Computed values

Within PBEsol on r2SCAN+rVV10 geometries, a shorted PbTiO3-based FeCAP (P4mm phase, (001) orientation) with Pd(001) electrodes (16 cation planes thick, ending in TiO2 below and PbO above, fcc Pd strained to fit the film, abrupt single-domain model, polarized away from the top interface) (remark: not checked against measurements; carriers spilled into the film in r2SCAN+rVV10, so barriers and fields reflect a pinned band edge, not the interface) is found to have an out-of-plane electric field in the film (negative when opposite to the polarization) of -4.4 MV/cm.
Within HSE06 on r2SCAN geometries, an O atom (bonded to 1 In, 1 Ga and 1 Zn; 3.51 Å from the defect) at interstitial H (charge -1; as H on metal; nearest metals Ga at 1.6 Å, In at 2.9 Å, Zn at 2.9 Å, In at 3.1 Å and Zn at 3.1 Å) in low-density a-InGaZnO4 (ρ = 4.75 g/cm³) (remark: such values missed their lab check; a learned potential made the glass; the structure isn't a minimum in HSE06; usually not the lowest form at this charge; includes a lasting rearrangement of the glass) is found to have a ¹⁷O QCC (C_Q) of 5.16 MHz.